Computed values

| formula | space group | case | method | remark | result | measured |
|---|---|---|---|---|---|---|
| Ba2CdAs2 | Cmc21 | (100) surface, 6.8 Å thin film | PBEsol | - | electron affinity 2.80 eV | - |
| InGaAlAs3 | P3m1 | (11-20) surface, 8.3 Å film | LDA | doubtful: it includes the strain energy of another functional's geometry | specific surface energy 0.74 J/m^2 | - |
| InBi | P4/nmm | (100) surface, 14.9 Å thin film | PBE | - | mean nearest-neighbour distance 3.126 Å; film thickness (nucleus to nucleus) 12.29 Å; minimum nearest-neighbour distance 3.099 Å | - |
| SrZrIn6 | P4/mmm | aluminum replacing indium (next to 8 In, 2 Sr and 2 Zr), Al doping level: 4.17% | r²SCAN | - | average DOS within approximately ±0.4 eV of the Fermi level 0.445 states/eV per atom | - |
| NiO8Cl2 | R-3 | atomically thin sheet, 1 monolayer | LDA+U | - | electron affinity 5.43 eV | - |
| GeSn3 | P2/m | - | LDA | - | lattice constant a 7.678 Å; b lattice parameter 4.430 Å; c lattice constant 7.707 Å; ∠(a, c) of the conventional cell 109.6 ° | - |
| Y2BiO2 | I4/mmm | (100) surface, 7.8 Å film | PBE | - | work function Φ 3.28 eV | - |
| Cs2CdS2O6 | R-3m | - | LDA | - | bulk modulus B 49 GPa | - |
| calcite-type InBO3 | - | - | PBE0 | - | calculated maximum bandgap in the neighbourhood of the Fermi energy 5.472 eV; calculated energy gap between occupied and unoccupied states 5.472 eV | band gap 5.3 eV (calcite type, powder) |
| Al3PAs2 | P3m1 | neutral missing arsenic atom (site 2 of 2), vs. pure elements, 54 atoms/cell | revPBE+D3 | doubtful: it includes the strain energy of another functional's geometry | formation energy 4.10 eV | - |
| HfPtS4 | P2/m | sheet, 1 layer | HSE06 | doubtful: the cell's symmetry or starting geometry may have kept it from a lower structure | electron affinity 4.92 eV | - |
| HfMoN2 | P-6m2 | - | AM05 | - | average DOS within approximately ±0.2 eV of the Fermi level 0.278 states/eV per atom; mean magnitude of the group velocity on the Fermi surface 2.385 10⁵ m/s | - |